When the second transition state for Sn–O bond cleavage in Sn(OH)₃-OSn(OH)₃ (SnO₂ cluster model) by H₃PO₄ in aqueous solution (3 further explicit waters, etchant at 1 mol/L, a path on which the metal first binds the new group; at this point: 2 H transfers) is calculated with ωB97M-V/SMD//B3LYP-D4, the Sn-O Wiberg bond order (bond to the leaving group) is 0.36, the intrinsic atomic orbital charge on the central Sn is 1.96 e and the intrinsic atomic orbital charge on the leaving O is -0.84 e. When the reaction Ge-H* + aniline → Ge-NHPh* + H2 on Si₀.₅Ge₀.₅(100)-(2×1):H (1 H per dimer atom) (1.22 nm² slab cell, gas phase at 10 Pa) is calculated with transition-state theory on ωB97M-V//r2SCAN+rVV10 (remark: r2SCAN+rVV10 missed its lab check on sticking probabilities; from a constrained structure, not a true saddle; one random arrangement of the alloy; with estimated vibrations), the log10 of the rate constant of the reaction from the adsorbed state in s⁻¹ (250 °C) is -10.6. We ran rev-vdW-DF2 on CH₃ adsorbed on Rh(111) with a precoverage of 4.0 CHC nm⁻² (A = 1.01 nm²) (remark: this method missed its lab check on clean surfaces; the surface itself rearranges; the layer rearranges into a lower form than its reference) and found that its adsorption energy (negative if bound) is -1.97 eV and its change in adsorption energy from the clean surface (positive if weaker) is 0.16 eV. We ran B2GP-PLYP-D3(BJ)//ωB97X-D3(BJ) on the gas-phase dissociative ionization e⁻ + IrCl3Br → IrCl2Br + Cl⁺ + 2 e⁻ (remark: not checked against measurements; a ground state's spin is unsure) and found that its thermochemical threshold energy at 0 K is 15.10 eV. We ran harmonic transition-state theory on RPBE//rev-vdW-DF2 on SiH₂Cl_ads → SiH₂_ads + Cl_ads on silicon-terminated Mo₃Si(110) and found that its log10 of the forward rate constant in s⁻¹ (200 °C) is 10.4, its log10 of the forward rate constant in s⁻¹ (300 °C) is 10.7, its log10 of the forward rate constant in s⁻¹ (400 °C) is 11.0 and its log10 of the backward rate constant in s⁻¹ (300 °C, per site at unit coverages) is 11.4. We ran DFT (r2SCAN) on a freestanding 0.8-nm-thick (0001)-oriented thin film of hexagonal MoP (P6̄m2) (5-atomic-layer slab, Mo termination on both surfaces, ordered N overlayer adsorbed on the upper one at a coverage of 5.5 atoms/nm², 300 K, current ∥ [11̄00]) (remark: not checked against measurements) and found that its ballistic conductance per width is 4.13 G₀/nm, its ballistic conductance per cross-sectional area is 0.403 ×10¹⁵ S/m², its ratio to the bulk's ballistic conductance per area is 0.679 and its ratio to the bulk's conductivity (at the same constant relaxation time) is 0.248. When the gas-phase dissociation InHF2 → InF2 + H is calculated with PBE0-D3(BJ)//ωB97X-D3(BJ) (remark: not checked against measurements), the bond dissociation energy at 0 K is 2.77 eV. We ran DFT-PBEsol on a single Ru adatom at a B step (with a triangular microfacet) of Ru(0001), with Bi in every third edge site (remark: the adatom is metastable, as it's lower once it enters or rearranges the surface; functionals disagree on its spin; the added element's arrangement is assumed) and found that its distance to the nearest Ru atom (at the step's foot) is 2.45 Å, its Bader charge (at the step's foot) is -0.06 e and its magnitude of its Hirshfeld spin moment (at the step's foot) is 0.00 μB. We ran rev-vdW-DF2 on breakdown of B2 already adsorbed on mixed aluminum/cobalt-terminated CoAl(110) into 2 adsorbed boron atoms (remark: the saddle has no imaginary mode on a rigid slab) and found that its B-B distance in the transition state (breaking bond) is 2.04 Å, its net Bader charge on the adsorbate in the transition state is -0.90 e and its zero-point correction to the forward barrier is -0.06 eV. We ran ωB97M-V//r2SCAN+rVV10 on acetylacetone (enol) adsorbed on Si(100)-(2×1), with one Cl on each dimer atom (coverage 0.85 per nm², intact) (remark: not checked against measurements) and found that its adsorption energy (negative if bound) is -0.42 eV. When a Cl atom (bonded to Si, and to Hf of the surface; one of 2 alike) of intact adsorbed SiCl4 on clean (1̄11) face of HfO₂ in the monoclinic phase (surface concentration Γ = 0.76 nm⁻²) is calculated with HSE06 ΔSCF on r2SCAN+rVV10 geometries (remark: its lab check passed, but had no case like this; at best metastable, as a reacted form is lower), the core-level Cl 2p3/2 binding energy (from the vacuum level of the adsorbate-free surface, calibrated to one measured line) is 204.43 eV. We ran r2SCAN with semicore states on a Zn atom (bonded to 4 O at 1.92 to 2.01 Å) in amorphous 2:2:1 indium-gallium-zinc oxide (quenched sample no. 7, free of defects) (remark: such values missed their lab check; a learned potential made the glass; the sign means little, as η is near 1) and found that its quadrupole coupling C_Q of ⁶⁷Zn is -21.1 MHz. When 4H-SiC (space group P6₃mc) with 0.781% of the C atoms replaced by B (3.8×10²⁰ cm⁻³) (dopants: neutral and periodic, site: quasi-cubic, neighbors: 4 Si, lattice: undoped r2SCAN, site symmetry: 3m, SOC: off) is calculated with DFT (r2SCAN) (remark: not checked against measurements), the calculated band gap of the undoped host is 2.605 eV. When manganese diffusion via vacancies in cubic ScAl₃ (Pm3̄m) (on the Al sublattice, in a pair with one Al vacancy) is calculated with RPBE on r2SCAN geometries, the magnetic moment of Mn (in the lowest state) is 3.07 μB. When the BN monolayer supported on a polar α-In₂Se₃-like Ga₂Se₃ monolayer (√7×√7 on √3×√3 cells, rotated by 11°, the polar layer strained to fit, the polar layer's dipole towards BN, which lies on its fourfold side) is calculated with r2SCAN+rVV10 (remark: not checked against measurements), the calculated band gap is 1.37 eV. When polar orthorhombic (Pca21) HfO2 with Al on 6.25% of the cation sites and compensating vacancies on 1.56% of the O sites (clamped to the polar phase's (111) plane at +2% biaxial strain, in its own lowest orientation, one quasi-random Hf30Al2O63 cell) is calculated with HSE06 on r2SCAN+rVV10 geometries (remark: not checked against measurements), the highest filled level relative to the polar Pca21 film's (aligned at the anions) is 0.00 eV and the lowest empty level relative to the polar Pca21 film's (aligned at the anions) is 0.00 eV. When an O atom (bonded to 2 In and 2 Zn at 2.02 to 2.16 Å) in glassy InGaZnO₄ (quenched sample no. 4, free of defects) is calculated with r2SCAN with semicore states (remark: such values missed their lab check; a learned potential made the glass; the sign means little, as η is near 1), the quadrupole coupling C_Q of ¹⁷O is 1.70 MHz. When H at an interstitial site in amorphous In-Ga-Zn oxide (In:Ga:Zn = 1:1:4 at. ratio) (mean across samples) is calculated with HISS + transition-state theory with r2SCAN prefactors (remark: a learned potential made the glass; the activation energy is too high, to judge by measurements), the log10 of the defect's diffusivity in cm²/s (at 100 °C, Fermi level at the conduction band minimum, with trapping at charge -1) is -20.7, the log10 of the defect's diffusivity in cm²/s (at 200 °C, Fermi level at the conduction band minimum, with trapping at charge -1) is -16.5, the log10 of the defect's diffusivity in cm²/s (at 300 °C, Fermi level at the conduction band minimum, with trapping at charge -1) is -13.7 and the log10 of the defect's diffusivity in cm²/s (at 400 °C, Fermi level at the conduction band minimum, with trapping at charge -1) is -11.8. We ran r2SCAN+rVV10 on scandium-doped Hf₀.₅Zr₀.₅O₂ in the polar Pca2_1 phase, Sc on 6.25% of cation sites with compensating V_O on 1.56% of O sites (Hf₁₅Zr₁₅Sc₂O₆₃ SQS (one configuration), (001) film, in-plane strain -2% biaxial, single domain, long axis labelled 1, polarization axis labelled 3 with its sense taken from the fluorite parent) (remark: not checked against measurements) and found that its piezoelectric constant e31 is -0.57 C/m², its piezoelectric constant e32 is -1.60 C/m², its piezoelectric constant e15 is 0.00 C/m² and its piezoelectric constant e24 is 0.81 C/m². We ran ωB97X-D3(BJ) on gaseous RuF3(NH2)⁻ (quartet, anion of: amidotrifluororuthenium) and found that its zero-point energy is 0.839 eV, its lowest harmonic wavenumber is 119 cm-1 and its highest harmonic wavenumber is 3688 cm-1. We ran RPBE//r2SCAN+rVV10 on the reaction HfI4 → HfI3* + I* on clean (110) surface of tungsten (supercell area of 1.13 nm²) (remark: not checked against measurements; other bonds change too) and found that its reaction energy (from the separated reactants to the adsorbed products) is -2.72 eV. When the gas-phase addition pathway from MoOCl₄ + CH₃OH to Mo(CH₃O)(OH)Cl₄ is calculated with ωB97M-V//ωB97X-D3(BJ) (ωB97X-V for some structures) (remark: not checked against measurements), the activation enthalpy at 298 K (from separated reactants, singlet path) is 96.3 kJ/mol. We ran RPBE on Al on Cu's site paired with one Cu vacancy in CuAl (C2/m) (cell with β = 125°) (remark: the same calculation in r2SCAN missed its lab check on diffusion in compounds; a lower path may exist; the path runs obliquely to this direction) and found that its migration barrier (along c) is 1.23 eV, its activation energy of diffusion, formation plus migration (along c, stoichiometric crystal at 300 °C) is 1.90 eV and its migration barrier counted from the lowest metastable state on its path (along c) is 1.16 eV. We ran r2SCAN-D4//ωB97X-D3(BJ) on the GeF₂⁺ + F + 2e⁻ channel in electron ionization of gaseous GeF₃ (remark: not checked against measurements) and found that its thermochemical threshold energy at 0 K is 14.42 eV.